the first intermediate species in the mechanism by which NH2O⁻ splits the Si–Ge linkage of Si(GeH3)3–GeH3 (a molecular cluster model of SiGe) in water (3 further explicit waters, etchant at 1 mol/L, associative path; at this point: adduct) was studied in ωB97M-V/SMD//B3LYP-D4, where its Si-Ge Wiberg bond order (bond to the leaving group) equals 0.94, its intrinsic atomic orbital charge on the central Si equals 0.37 e, its intrinsic atomic orbital charge on the leaving Ge equals 0.19 e and its Si-O Wiberg bond order (new bond) equals 0.38.
Within ωB97M-V/SMD//B3LYP-D4, the second activated complex formed as F⁻ breaks the Si–Ge bond of Si(OH)F2-GeH3 (a cluster mimicking SiGe) in aqueous solution (3 further explicit waters, etchant at 1 mol/L, associative path; at this point: Si-Ge breaks) is found to have a Si-Ge Wiberg bond order (bond to the leaving group) of 0.18, an intrinsic atomic orbital charge on the central Si of 2.05 e and an intrinsic atomic orbital charge on the leaving Ge of -0.34 e.
the first transition state for cleavage of the Si–Ge bond in the SiGe cluster model Si(GeH3)(OH)F-GeH3 by HF2⁻ in aqueous solution (3 further explicit waters, etchant at 1 mol/L, associative path; at this point: Si-F forms) was studied in ωB97M-V/SMD//B3LYP-D4, where its Si-Ge Wiberg bond order (bond to the leaving group) equals 0.91, its intrinsic atomic orbital charge on the central Si equals 1.22 e, its intrinsic atomic orbital charge on the leaving Ge equals 0.16 e and its Si-F Wiberg bond order (forming bond) equals 0.20.
Within ωB97M-V/SMD//B3LYP-D4, the first transition state in the aqueous oxidation of the Si-Ge bond of Si(OH)3-GeH3 (a cluster model of SiGe) by H2O2 with NH3 (3 further explicit waters, etchant at 1 mol/L, its parts already together, multistep oxidation; at this point: Si-O forms) is found to have a Si-Ge Wiberg bond order (bond to the leaving group) of 0.87, an intrinsic atomic orbital charge on the central Si of 1.55 e, an intrinsic atomic orbital charge on the leaving Ge of 0.12 e and a Si-O Wiberg bond order (forming bond) of 0.20.
the first intermediate species in the mechanism by which OH⁻ splits the Si–Ge linkage of Si(OH)3–Ge(SiH3)3 (a molecular cluster model of SiGe) in water (3 further explicit waters, etchant at 1 mol/L, associative path; at this point: adduct) was studied in ωB97M-V/SMD//B3LYP-D4, where its Si-Ge Wiberg bond order (bond to the leaving group) equals 0.59, its intrinsic atomic orbital charge on the central Si equals 1.69 e and its intrinsic atomic orbital charge on the leaving Ge equals -0.43 e.
Within ωB97M-V/SMD//B3LYP-D4, the first transition state in the aqueous cleavage of the Si-Ge bond of SiF3-Ge(SiH3)3 (a cluster model of SiGe) by water (3 further explicit waters, in pure water, associative path; at this point: Si-O forms and H transfer) is found to have a Si-Ge Wiberg bond order (bond to the leaving group) of 0.88, an intrinsic atomic orbital charge on the central Si of 1.73 e, an intrinsic atomic orbital charge on the leaving Ge of -0.38 e and a Si-O Wiberg bond order (forming bond) of 0.24.